1. Al1 Ni3 (Pm-3m), randomly located aluminum vacancy defects (V_Al), 5.8 per 100 lattice sites, or 23% of the Al sites, begun with parallel moments, atoms at rest, averaged over directions, two spin channels in parallel: PBEsol + Kubo-Greenwood (remark: spin mixing could raise it; spin-orbit coupling, which is left out, would probably raise it; any ferromagnetism of this host is weak, and may not be real) residual resistivity 29.3 μΩ cm, residual resistivity per defect concentration 5.1 μΩ cm per % of sites
2. amorphous phase of Ru36Si54N10, melt-quenched, atoms at rest: LDA + Kubo-Greenwood on PBEsol geometries (remark: the same calculation in r2SCAN missed its lab check on glasses; the true value may be far higher, owing to localization; glasses richer in Si come out far too low; quenched so fast that a real film may be bonded otherwise; a learned potential made the glass) residual resistivity 663 μΩ cm
3. W (Im-3m), I randomly substituted for W, 3.0 per 100 lattice sites, atoms at rest, averaged over directions: LDA + Kubo-Greenwood on PBEsol geometries (remark: spin-orbit coupling, which is left out, would probably raise it) residual resistivity 31.3 μΩ cm, residual resistivity per defect concentration 10 μΩ cm per % of sites
4. amorphous Co35W65, melt-quenched, begun with parallel moments, atoms at rest, two spin channels in parallel: r2SCAN + Kubo-Greenwood on PBEsol geometries (remark: the same calculation in PBEsol missed its lab check on glasses; spin mixing could raise it; not fully relaxed; this functional tends to overestimate metals' moments; a learned potential made the glass) residual resistivity 135 μΩ cm
5. Al (Fm-3m), randomly placed Zn atoms on Al sites, 5.8 per 100 lattice sites, atoms at rest, averaged over directions: r2SCAN + Kubo-Greenwood on PBEsol geometries residual resistivity 1.2 μΩ cm, residual resistivity per defect concentration 0.21 μΩ cm per % of sites